the (001) pyrite iron diselenide surface (slab thickness = 11.4 Å) was studied in revPBE (remark: doubtful), where its ionisation energy equals 4.69 eV.
Within DFT (PBEsol), the (010) MgZnO2 surface (space group Pmc21) (slab thickness = 5.6 Å) is found to have an ionisation energy of 5.44 eV.
Within DFT-LDA, a neutral Te-site vacancy (next to 3 Sb) in a sheet of Bi2Sb2Se3Te3 (calculated in a cell of 20 atoms) (remark: doubtful) is found to have an ionisation energy of 5.14 eV.
Within DFT-LDA, the (11-20) In2NP surface (space group R3m) (slab thickness = 5.7 Å) is found to have an ionisation energy of 5.16 eV.
The (11-20) surface of Cd2STe (space group P3m1) (8.7 Å film) was studied in HSE06 hybrid DFT, where its ionisation energy equals 6.07 eV.
In the lab, InSb (F-43m) shows an ionisation energy of 4.77 eV. Within HSEsol, the (11-20) wurtzite indium antimonide surface (slab thickness = 4.7 Å) is found to have an ionisation energy of 5.47 eV.
The (100) surface of BSbO4 (space group I-4) (4.8 Å film) was studied in DFT-LDA, where its ionisation energy equals 6.49 eV.
Within DFT-LDA, a two-dimensional structure of GeBrI (space group P3m1) (3 ML) (remark: doubtful) is found to have an ionisation energy of 5.16 eV.